crystal	case	theory	remark	result
gas-phase dissociative electron attachment e⁻ + MoCp(CO)(NO) → Mo(CO)(NO)⁻ + Cp	-	PBE0-D3(BJ)//ωB97X-D3(BJ)	not checked against measurements	thermodynamic threshold (T = 0 K) 3.20 eV
Cu(111) (clean surface)	phenol adsorbed, supercell area of 0.88 nm²	r2SCAN+rVV10	-	shortest C–Cu distance between the molecule and the surface (C in the molecule, Cu in the surface) 2.70 Å; Bader charge of the adsorbate 0.02 e